Computed values

Compound, Symmetry, System, Theory, Result
RuNi, R-3m, -0.75% biaxial strain parallel to (0001), GGA-PBE, lattice constant a 2.600 Å; lattice constant c 12.68 Å; density 10.73 g/cm³; mean distance to the nearest neighbour 2.592 Å; shortest distance from Ru to its first shell of neighbours 2.592 Å; longest distance from Ru to its first shell of neighbours 2.600 Å
Co₃Pd₃In₂Bi₂, Pmm2, +2% biaxial strain parallel to (010), GGA-PBEsol, magnetic moment 0.28 μB/atom